Calculated properties

DFT-HSE06 gives C54 TiSi2 (Fddd) (+2% biaxial strain in the (010) plane, other dimensions held) a density of electronic states g(E) within roughly 0.2 eV on either side of the Fermi level of 0.296 states/eV per atom.